Simulation summary

Calculations on the (110) surface of FeCoPd2 (Pmmm) (4.4 Å film) with r2SCAN (remark: doubtful: it includes the strain energy of another functional's geometry) yield an E_surf of 1.68 J/m^2.
With PET-MAD-S 1.6 (machine-learned potential), we obtain for the (111) surface of L12 Pd3Sn (Pm-3m) (7.0 Å film) an E_surf of 1.29 J/m^2.
With r2SCAN, we obtain for a (110) slab of cubic B6 Sr1 (Pm-3m, no. 221) (5.9 Å slab) an E_surf of 2.94 J/m^2.
With SevenNet-0 (machine-learned potential), we obtain for a (110) slab of CsCl-type RuTi (8.7 Å slab) an E_surf of 1.58 J/m^2.
Calculations on a (0001) slab of hexagonal Cd1 Mg3 (P63/mmc, no. 194) (7.7 Å slab) with PBE yield an E_surf of 0.58 J/m^2.
Calculations on the (001) surface of PdNiSi2 (P21) (13.9 Å film) with PBE (remark: doubtful: it includes the strain energy of another functional's geometry) yield an E_surf of 0.60 J/m^2.
Calculations on the (100) surface of RbAuS (Cmcm) (6.6 Å film) with PW91 (remark: doubtful: it includes the strain energy of another functional's geometry) yield an E_surf of 0.14 J/m^2.
Calculations on a (010) slab of orthorhombic Al1 Ga2 In2 P5 (Imm2, no. 44) (7.9 Å slab) with TPSS (remark: doubtful: it includes the strain energy of another functional's geometry) yield an E_surf of 0.67 J/m^2.
With PBEsol, we obtain for the (11-20) surface of In2AsSb (P3m1) (6.7 Å film) an E_surf of 0.43 J/m^2.
Calculations on the (001) surface of K2MnF4 (I4/mmm) (13.1 Å film) with MACE-MPA-0+D3(BJ) (machine-learned potential) yield an E_surf of 0.27 J/m^2.
Calculations on the (0001) surface of Ti3Ag (P63/mmc) (7.2 Å film) with EAM (force field) yield an E_surf of 1.21 J/m^2.
With PBEsol, we obtain for a (010) slab of orthorhombic Co1 Fe2 (Fmmm, no. 69) (4.0 Å slab) an E_surf of 2.68 J/m^2.
Calculations on a (100) slab of tetragonal K1 Mn1 P1 (P4/nmm, no. 129) (5.7 Å slab) with MACE-MPA-0 (machine-learned potential) (remark: not the ground state) yield an E_surf of 0.61 J/m^2.
With r2SCAN, we obtain for a (10-10) slab of hexagonal close-packed Tc (7.1 Å slab) (remark: doubtful: it includes the strain energy of another functional's geometry) an E_surf of 2.71 J/m^2.
Calculations on a (111) slab of cubic Au1 Co3 (Pm-3m, no. 221) (8.4 Å slab) with PBE (remark: doubtful: it includes the strain energy of another functional's geometry) yield an E_surf of 1.44 J/m^2.
Calculations on a (100) slab of stishovite (SiO2) (8.4 Å slab) with PET-OMat-S (machine-learned potential) yield an E_surf of 1.00 J/m^2. In the lab, SiO2 (amorphous) shows a mean surface energy of 0.26 J/m² (296 K, total surface energy, anhydrous, heat of solution).
Calculations on a (110) slab of tetragonal Fe3 Mn1 Ni1 Pt1 (P4mm, no. 99) (3.6 Å slab) with LDA (remark: doubtful: it includes the strain energy of another functional's geometry) yield an E_surf of 3.33 J/m^2.
With PBE, we obtain for the (100) surface of YPt2Ga2 (I4/mmm) (4.1 Å film) an E_surf of 1.16 J/m^2.
Calculations on a (110) slab of zincblende BP (F-43m, no. 216) (9.6 Å slab) with PBEsol yield an E_surf of 2.20 J/m^2.
Calculations on a (100) slab of tetragonal Ge4 Pt1 (P4/nbm, no. 125) (12.0 Å slab) with PET-MAD-S 1.6 (machine-learned potential) yield an E_surf of 0.81 J/m^2.
Calculations on a (110) slab of clausthalite (PbSe) (6.5 Å slab) with PBE yield an E_surf of 0.51 J/m^2.
Calculations on a (100) slab of tetragonal Be1 Se5 Zn4 (I-4m2, no. 119) (5.9 Å slab) with PET-OMat-S (machine-learned potential) yield an E_surf of 0.35 J/m^2.
With revPBE+D3, we obtain for a (11-20) slab of rhombohedral Ga1 In1 O4 Zn1 (R3m, no. 160) (8.3 Å slab) (remark: doubtful: it includes the strain energy of another functional's geometry) an E_surf of 1.39 J/m^2.
With LDA, we obtain for a (100) slab of t-HfO2 (3.5 Å slab) an E_surf of 1.24 J/m^2.
Calculations on a (11-20) slab of hexagonal C1 Ge3 (P-6m2, no. 187) (9.1 Å slab) with PBE+D3(BJ) (remark: doubtful: it includes the strain energy of another functional's geometry) yield an E_surf of 0.10 J/m^2.
With PBEsol, we obtain for a (110) slab of tetragonal Mg3 O4 Zn1 (P4/mmm, no. 123) (8.5 Å slab) an E_surf of 0.94 J/m^2.
With PET-OMat-S (machine-learned potential), we obtain for the (100) surface of BaAl4 (I4/mmm) (6.8 Å film) an E_surf of 0.70 J/m^2.
With MACE-MPA-0 (machine-learned potential), we obtain for a (110) slab of tetragonal Al1 Ru2 Ta1 (P4/mmm, no. 123) (4.4 Å slab) an E_surf of 2.22 J/m^2.
With PET-OMAD-S (machine-learned potential), we obtain for the (010) surface of MgCd2S3 (Imm2) (6.1 Å film) an E_surf of 0.47 J/m^2.
Calculations on a (110) slab of cubic Hf2 Ni1 Ru1 (Fm-3m, no. 225) (4.5 Å slab) with rVV10 (remark: doubtful: it includes the strain energy of another functional's geometry) yield an E_surf of 1.87 J/m^2.
With PET-OMat-S (machine-learned potential), we obtain for a (001) slab of tetragonal Fe4 Ni1 (I4/mmm, no. 139) (7.1 Å slab) an E_surf of 2.56 J/m^2.
With r2SCAN, we obtain for the (010) surface of orthorhombic NiGe (Pnma) (7.0 Å film) (remark: doubtful: it includes the strain energy of another functional's geometry) an E_surf of 1.59 J/m^2.